DFT results

According to TASK, SrZr2O5 [Cmcm] has a theoretical E_g^dir − E_g (TASK) of 0.00 eV. At the TASK level, La3Sc2Ga3O12 [Ia-3d] shows a theoretical E_g^dir − E_g (TASK) of 0.00 eV. At the TASK level, Ag2CdSnSeS3 [Cm] shows a theoretical E_g^dir − E_g (TASK) of 0.00 eV. According to TASK, BaCaMgP2 [Cmc21] has a theoretical E_g^dir − E_g (TASK) of 0.22 eV.